Simulation summary

Q: What does LDA (VWN) give for Zr6Al2GaN3 (space group C2/m) (remark: doubtful: it includes the strain energy of another functional's geometry)?
A: The energy of mixing from Zr2GaN and Zr2AlN in the R-3m structure is 3.402 meV/atom.